DFT results

| formula | symmetry | theory | intensity reflection coefficient at 450 nm [%] | intensity reflection coefficient at 550 nm [%] | intensity reflection coefficient at 633 nm [%] | intensity reflection coefficient at 650 nm [%] |
|---|---|---|---|---|---|---|
| MoFeIr2 | I4/mmm | DFT-r2SCAN | 63 | 60 | 60 | 60 |
| Ba-Rh-Bi compound BaRhBi₂ | Cmcm | r²SCAN+rVV10 | 39 | 47 | 48 | 49 |
| Sr3Cu2Au4 | C2/m | DFT-r2SCAN | 44 | 45 | 48 | 47 |
| Sc-Zr-Ir compound Sc₂ZrIr₂ | P3̄m1 | DFT-r2SCAN | 50 | 53 | 52 | 51 |
| tantalum cobalt silicide Ta₂Co₃Si | P6₃/mmc | DFT-r2SCAN | 58 | 53 | 53 | 53 |
| scandium zirconium nitride Sc₃Zr₅N₈ | R3̄m | DFT-r2SCAN | 5 | 83 | 90 | 91 |
| Ni₅GeAs₂ | Immm | DFT-r2SCAN | 43 | 57 | 60 | 60 |
| Ta-W-Mo compound TaW₂Mo | Imm2 | DFT-r2SCAN | 54 | 55 | 59 | 60 |
| La-Y-Ga compound LaYGa₂ | P4/mmm | DFT-r2SCAN | 61 | 64 | 62 | 61 |
| BaAg2GeTe4 | I222 | r²SCAN+rVV10 | 34 | 37 | 33 | 33 |
| CaRu4B4 | P42/n | DFT-r2SCAN | 48 | 47 | 46 | 46 |
| Y-Sn compound YSn₂ | Cmcm | DFT-r2SCAN | 51 | 54 | 56 | 57 |